| Formula | System | Method | Remark | Result |
|---|---|---|---|---|
| clean m-HfO2(-111) | intact adsorbed AlEt3, coverage 0.76 per nm² | r2SCAN on r2SCAN+rVV10 geometries | - | adsorbate-induced vacuum level shift relative to the adsorbate-free surface -0.05 eV |
| InGaZnO4 (amorphous, quench rate = 270 K/ps) | Ga atom (bonded to 4 O; 3.14 Å from the defect) at an O vacancy holding one H (charge +1; as H on metal; the missing O was bonded to 1 In, 1 Ga and 2 Zn; nearest metals Zn at 1.6 Å, In at 2.2 Å, Zn at 2.6 Å, Ga at 3.1 Å and In at 3.4 Å) | r2SCAN meta-GGA | not checked against measurements; a learned potential made the glass; includes a lasting rearrangement of the glass; without the cell's charged background, about 0.2 eV higher per unit of positive charge; with the core hole its sign may differ | Ga 1s XPS binding energy shift (initial-state approximation) referenced to the mean of all Ga sites in the defect-free film 0.26 eV; change in the atom's initial-state Ga 1s binding energy on introducing the defect 0.09 eV |
| amorphous phase of In-Ga-Zn-O with 5:1:6 cation stoichiometry | O atom (bonded to 1 In, 1 Ga and 1 Zn; to 2 In, 1 Ga and 1 Zn without the defect; 2.62 Å from the defect) at an O vacancy holding two H (charge 0; as two H on metals; the missing O was bonded to 2 In and 1 Ga; nearest metals Ga at 1.8 Å, In at 2.1 Å, Zn at 3.0 Å, In at 3.2 Å and Zn at 3.4 Å) | r2SCAN meta-GGA | not checked against measurements; a learned potential made the glass; includes a lasting rearrangement of the glass; with the core hole its sign may differ | O 1s XPS binding energy shift (initial-state approximation) referenced to the mean of all O sites in the defect-free film 0.36 eV; change in the atom's initial-state O 1s binding energy on introducing the defect -0.65 eV |
| dicobalt hexacarbonyl tert-butylacetylene adsorbed on hydroxylated bixbyite Y2O3(111), with 3.1 bridging OH per nm² | coverage 0.52 per nm², intact | HSE06-D3//r2SCAN+rVV10 | not checked against measurements | adsorption energy (negative if bound) -2.04 eV |